DFT results

r²SCAN+rVV10 gives the band of the antisymmetric Si-C stretch of CH3 bonded to Si (mixed with the motion of the slab's own bonds; rock of CH3 bonded to Si; 2 modes per cell) at the reacting site before the step O-SiMe3* + SiCl4 → O-SiCl3* + SiMe3Cl (earlier: SiMe3(NMe2) binds at O-H and loses NMe2 as HNMe2) on hydroxylated (101) face of α-cristobalite SiO₂ with 4.9 OH nm⁻² present as single silanols (in-plane cell area of 1.6 nm²) (remark: not checked against measurements; less sure, as it couples to atoms that were held) an out-of-plane IR intensity per cell of 0.4 km/mol.